With DFT (PBEsol), we obtain for Zr2TaGe6(001) (C222) (6.9 Å film) a γ_surf of 1.7 J m-2.
Calculations on VPd2NiGe2(100) (P21/m) (12.4 Å film) with r2SCAN+rVV10 yield an electron work function of 4.7 eV.
Calculations on Ru substituting for Zr in c-Zr3N4 (I-43d) (1 in 12) with RS-DDH+SOC yield a calculated HOMO-LUMO gap of 0.632 eV.
Calculations on CaNb23Au8 (I-4m2) with HSE06 hybrid DFT yield a N(E) within ~0.4 eV of EF of 0.893 states/eV per atom.
With r2SCAN meta-GGA, we obtain for ordered K1.5Na1.5Bi (P3m1) a volume of 37 Å^3/atom.
Calculations on a Ru(Zn) center in zinc-blende ZnSe (1 in 16) with OFR2 (remark: doubtful: it includes the strain energy of another functional's geometry) yield a substitution energy E_sub of 3.6 eV.
With HSE06 hybrid DFT, we obtain for a neutral In-on-Sc antisite (site 4 of 4) in Sc4In2AlN7 (Imm2) (28-atom cell) a calculated maximum gap around the Fermi energy of 2.608 eV and a calculated HOMO-LUMO gap of 2.608 eV.
With HSEsol, we obtain for the (001) surface of TaNbWMo3 (P21/m) (8.5 Å film) a N(E) within ~0.2 eV of EF of 0.727 states/eV per atom.
Calculations on a Mo(Hg) center in cinnabar-type HgSe (P3221) (1 in 12) with MACE-MPA-0 (machine-learned potential) (remark: doubtful: it includes the strain energy of another functional's geometry) yield a substitution energy E_sub of 0.9 eV.
Calculations on Fe2Pt2Pd5(010) (C2/m) (7.6 Å film) with HSE06 hybrid DFT (remark: doubtful: the cells may be in different spin or electronic states, so their differences needn't come from the stated change) yield a net magnetization of 1.0 μ_B/atom.
Calculations on HgZn2Te3 (Imm2) with r2SCAN meta-GGA yield a calculated energy gap of 0.9 eV.
Calculations on CuSbS (Pnma) with SevenNet-0 (machine-learned potential) yield a volume of 23 Å^3/atom.